First-principles data

| Formula | Symmetry | Functional | Result |
|---|---|---|---|
| In2CoZr6 | #189 | DFT (r2SCAN) | quadrupole coupling size (In) 292 MHz; highest NQR line (In) 48.7 MHz |
| Ag2SrGeSe2S2 | #5 | DFT (r2SCAN) | quadrupole coupling size (S) 21.4 MHz; highest NQR line (S) 11.2 MHz |
| NiTiB3 | #63 | DFT (r2SCAN) | quadrupole coupling size (Ni) 10.1 MHz; highest NQR line (Ni) 5.20 MHz |
| KCrSn2Cl8 | P-1 | r²SCAN+U+rVV10 | quadrupole coupling size (Cr) 10.6 MHz; highest NQR line (Cr) 5.32 MHz; field gradient Vzz (Sn) -8.88 ×10²¹ V/m²; field gradient's asymmetry (Sn) 0.25 |
| Zr6MnS2 | P-62m | DFT (r2SCAN) | quadrupole coupling size (S) 2.57 MHz; highest NQR line (S) 1.29 MHz |
| In7CuBa2 | #115 | DFT (r2SCAN) | quadrupole coupling size (Cu) 9.28 MHz; highest NQR line (Cu) 4.64 MHz |
| Al3Cu2FeZrHf2 | #38 | DFT (r2SCAN) | quadrupole coupling size (Cu) 25.1 MHz; highest NQR line (Cu) 12.7 MHz |
| Ba2KCsI6 | #146 | r²SCAN+rVV10 | quadrupole coupling size (K) 0.493 MHz; highest NQR line (K) 0.246 MHz |
| CoBa2Si2O7 | #15 | r²SCAN+U | quadrupole coupling size (Co) 45.1 MHz; highest NQR line (Co) 9.27 MHz; field gradient Vzz (Si) 3.51 ×10²¹ V/m²; field gradient's asymmetry (Si) 0.61 |
| MgRuP | P-62m | DFT (r2SCAN) | quadrupole coupling size (Ru) 98.7 MHz; highest NQR line (Ru) 28.6 MHz |
| zircon-type CrEuO4 | - | DFT (r2SCAN) | quadrupole coupling size (O) 2.21 MHz; highest NQR line (O) 0.662 MHz |
| Rh6MnCr | #187 | DFT (r2SCAN) | quadrupole coupling size (Mn) 3.58 MHz; highest NQR line (Mn) 0.973 MHz |